{"formula": "monoclinic BaCaNi", "sg": "P2_1/m", "case": "under uniaxial strain of +2% in the [100] direction, other dimensions fixed", "xc": "DFT-PBEsol", "lowest q = 0 optical phonon frequency ν_opt (minus sign if imaginary) [cm-1]": 49.64}